PET-OMat-S (machine-learned potential) run on TiSi₃O₈ (P2/m) finished: cell volume per atom = 8.7 A^3/atom
r2SCAN run on RhPdIn₂ (P4/mmm), P4/mmm starting geometry (form 2) finished: polycrystalline shear wave velocity = 1.867 km s⁻¹, Debye temperature (elastic) = 244.5 K
PBEsol run on MoMnIrGe (F-43m) (remark: doubtful) finished: D(E) averaged from about 0.2 eV below to about 0.2 eV above EF = 0.331 states/eV per atom, mean carrier speed at the Fermi energy = 3.425 10⁵ m/s, spin polarization around the Fermi energy = 45.25 %, Hill-averaged shear modulus GH = 100.3 GPa, modulus of elasticity (Hill average) = 265.1 GPa, C11 = 349.5 GPa
LDA (VWN) run on CrMn₂Pt (Fm-3m), in the CrMn₂Co lattice (remark: doubtful) finished: magnetic moment per atom = 1.29 Bohr magnetons per atom
PBEsol run on ZrTi₂MoN₄ (R3m) finished: cell volume per atom = 10.0 A^3/atom
r2SCAN run on rock-salt SnTe (remark: doubtful: the gap is so narrow that the bands may be crossed or inverted) finished: theoretical Eg = 0.14 eV; vs observed: band gap 0.18 eV (NaCl type, 300 K)
SevenNet-l3i5+D3(BJ) (machine-learned potential) run on KBe₂BO₃F₂ (R32), relaxed from C2 finished: enthalpy of formation = -2.88 eV atom⁻¹
r²SCAN+D3(BJ) run on Sc₂H₂FBr₃ (P3m1) (remark: doubtful: two programs disagree under rev-vdW-DF2) finished: hole effective mass (harmonic mean over directions) = 1.484 m_e
LDA run on U₂Pt₂In (P4/mbm) (remark: not the ground state) finished: enthalpy of formation = -0.36 eV atom⁻¹
r2SCAN run on CaGe4O9 (C2), +0.5% biaxial strain in the (010) plane finished: E_strained − E_unstrained = 0.333 meV/atom, avg. in-plane stress (+ = tension) = 1.190 GPa
LDA run on MnI₃ (P6₃/mcm), spiral order, spins rotating in 90° steps finished: magnetic moment per atom = 0.00 Bohr magnetons per atom
PBEsol run on Fe2Al3Ga (C2) finished: bulk modulus = 158 GPa
r²SCAN-L run on NpRh₂Ge₂ (I4/mmm), +1.5% equibiaxial strain in (110) finished: D(E) averaged from about 0.2 eV below to about 0.2 eV above EF = 0.648 states/eV per atom, spin polarization around the Fermi energy = 29.10 %, maximum atom-resolved spin moment = 3.861 Bohr magnetons
PBEsol run on HfCuIr₂Co₂Al₂ (P-4m2) finished: D(E) averaged from about 0.2 eV below to about 0.2 eV above EF = 0.380 states/eV per atom
HSE06 run on Ag₂SnSiTe₄ (C2) finished: theoretical Eg = 0.51 eV
PET-MAD-S 1.6+D3(BJ) (machine-learned potential) run on PN₂F₅ (P1) finished: bulk modulus = 8 GPa
evGW0@PBEsol run on BaSr3O8 (Fmmm), -3% uniaxial strain along [001] finished: theoretical minimum direct band gap = 5.243 eV
HSE06+D3 run on Hf₂ZrSn₂Se₁₀ (P-3m1), -2% equibiaxial strain in (0001) finished: theoretical minimum direct band gap = 1.604 eV, E_strained − E_unstrained = 9.166 meV/atom, avg. in-plane stress (+ = tension) = -2.973 GPa
r²SCAN+rVV10 run on Cr₂S₂ClI (Pmm2) finished: enthalpy of formation = -1.15 eV atom⁻¹
PET-OMat-S (machine-learned potential) run on MnCo₂Pt₈ (C2/m), -2% equibiaxial strain in (100) finished: E_strained − E_unstrained = 9.518 meV/atom, avg. in-plane stress (+ = tension) = -5.391 GPa
MACE-MPA-0 (machine-learned potential) run on Mn₂Ag₃ (I4/mmm) (remark: not the ground state) finished: cell volume per atom = 17.0 A^3/atom
PET-OMat-S (machine-learned potential) run on CoNiSi₂ (P2₁/m) finished: enthalpy of formation = -0.45 eV atom⁻¹
EV93 run on Ta₂VO₆ (P4₂/mnm), +3% equibiaxial strain in (001) (remark: not the ground state) finished: magnetic moment per atom = 0.33 Bohr magnetons per atom
MACE-MPA-0 (machine-learned potential) run on MgAl₂HfO₆ (R3) finished: bulk modulus = 168 GPa